Computed values

Within r²SCAN, the (0 1 0) facet of Ni4GeSi (Pmn21) (15.0 Å film) is found to have a density of states within about 0.2 eV of the Fermi level of 0.546 states/eV per atom.

The (001) surface of rock-salt InN (Fm-3m) (4.7 Å film) was studied in PBEsol, where its density of states within about 0.2 eV of the Fermi level equals 0.140 states/eV per atom.